Calculated properties

compound, symmetry, case, method, remark, result
monoclinic VCrB₇C, Pm, "(001) biaxial strain, ε = +1.5%", MACE-MPA-0 (machine-learned potential), -, "energy relative to the unstrained cell 5.781 meV/atom; mean in-plane stress, positive in tension 7.957 GPa"
Zn4ZrSb2As2, P4/mmm, "+3% biaxial strain in the (001) plane, other dimensions held", r2SCAN, doubtful, energy relative to the unstrained cell 15.95 meV/atom
trigonal CdCuO₂, P3m1, +2.4% strain applied along the [0001] axis, LDA, doubtful, "energy relative to the unstrained cell 2.772 meV/atom; uniaxial stress, positive in tension 3.031 GPa"
orthorhombic Ge₂N₂O, Cmc2₁, +1% strain applied along the [010] axis, PBEsol, -, "energy relative to the unstrained cell 0.434 meV/atom; uniaxial stress, positive in tension 1.322 GPa"
VTa2NbO8, Cmmm, "-3% biaxial strain in the (010) plane, other dimensions held", PBEsol, doubtful, energy relative to the unstrained cell 42.12 meV/atom
trigonal IrAl, P3m1, "ε_biax = -3% in the (0001) plane, all other strains zero", MACE-MPA-0 (machine-learned potential), -, "energy relative to the unstrained cell 41.76 meV/atom; mean in-plane stress, positive in tension -17.57 GPa"
hexagonal boron nitride, -, +2% strain applied along the [112̄0] axis, LDA, -, "energy relative to the unstrained cell 9.146 meV/atom; uniaxial stress, positive in tension 17.00 GPa"
orthorhombic ZrSnSe₄, Imma, "(100) biaxial strain, ε = -1%", MACE-MPA-0 (machine-learned potential), -, "energy relative to the unstrained cell 1.020 meV/atom; mean in-plane stress, positive in tension -0.593 GPa"
orthorhombic PbBiO₂Cl, Cmcm, "(100) biaxial strain, ε = -2%", PET-OMat-S+D3(BJ) (machine-learned potential), -, "energy relative to the unstrained cell 5.919 meV/atom; mean in-plane stress, positive in tension -2.509 GPa"
Pb2HfTiO6, P4mm, "+1.6% biaxial strain in the (001) plane, other dimensions held", MACE-MPA-0 (machine-learned potential), -, "energy relative to the unstrained cell 7.017 meV/atom; mean in-plane stress, positive in tension 4.895 GPa"
rutile TiO2, P42/mnm, +0.75% uniaxial strain along [001], Buckingham (force field), -, "energy relative to the unstrained cell 0.645 meV/atom; uniaxial stress, positive in tension 2.714 GPa"
rhombohedral ordered NaTa₀.₅Nb₀.₅O₃, R3, "(0001) biaxial strain, ε = -1.5%", PET-OMat-S (machine-learned potential), -, "energy relative to the unstrained cell 5.191 meV/atom; mean in-plane stress, positive in tension -4.200 GPa"
orthorhombic WTiO₄, Cmmm, +3% strain applied along the [010] axis, PET-MAD-S 1.6 (machine-learned potential), -, "energy relative to the unstrained cell 12.42 meV/atom; uniaxial stress, positive in tension 11.96 GPa"
triclinic ordered HfSn₀.₅Si₀.₅O₄, P1̄, "(010) biaxial strain, ε = -1%", PBEsol, -, "energy relative to the unstrained cell 2.927 meV/atom; mean in-plane stress, positive in tension -3.956 GPa"
monoclinic ordered Sn₀.₅Ge₀.₅O₂, P2₁/c, "(001) biaxial strain, ε = -1.6%", rigid-ion Morse (force field), -, "energy relative to the unstrained cell 9.182 meV/atom; mean in-plane stress, positive in tension -9.505 GPa"
tetragonal InGa₂AsSb₂, I4̄m2, +1% axial strain along [100] at fixed cross-section, LDA, -, "energy relative to the unstrained cell 0.824 meV/atom; uniaxial stress, positive in tension 0.968 GPa"
orthorhombic Ga₃PSb₂, Imm2, "(010) biaxial strain, ε = -2.4%", WC, -, "energy relative to the unstrained cell 12.68 meV/atom; mean in-plane stress, positive in tension -3.266 GPa"
1T-hafnium disulfide, -, "(0001) biaxial strain, ε = -2.4%", PBE+D3(BJ), -, "energy relative to the unstrained cell 14.29 meV/atom; mean in-plane stress, positive in tension -4.500 GPa"
2H-SnS2, P-3m1, "+3% biaxial strain in the (0001) plane, other dimensions held", PET-OMAD-S+D3(BJ) (machine-learned potential), -, "energy relative to the unstrained cell 18.81 meV/atom; mean in-plane stress, positive in tension 4.460 GPa"
AlB2-type tantalum diboride, P6/mmm, "[112̄0], [11̄00] shear strain component = +1.12%", PET-MAD-S 1.6 (machine-learned potential), -, energy relative to the unstrained cell 0.734 meV/atom; shear stress 2.255 GPa
cubic barium titanate, Pm3̄m, -1.5% strain applied along the [111] axis, PBEsol, -, "energy relative to the unstrained cell 2.794 meV/atom; uniaxial stress, positive in tension -4.782 GPa"
orthorhombic Ag₃Cu₃Sn₂, Amm2, +1% strain applied along the [010] axis, SevenNet-0 (machine-learned potential), -, "energy relative to the unstrained cell 0.185 meV/atom; uniaxial stress, positive in tension 0.344 GPa"
trigonal platinum disulfide, P3̄m1, -1.5% strain applied along the [112̄0] axis, MACE-MPA-0+D3(BJ) (machine-learned potential), doubtful: it relaxed to a cell whose proportions differ from the given one's by over 8%, "energy relative to the unstrained cell 1.640 meV/atom; uniaxial stress, positive in tension -1.888 GPa"
tetragonal ordered Hf₀.₈Zr₀.₂N, I4/mmm, "ε_biax = +2% in the (001) plane, all other strains zero", PET-MAD-S 1.6 (machine-learned potential), -, "energy relative to the unstrained cell 16.15 meV/atom; mean in-plane stress, positive in tension 10.43 GPa"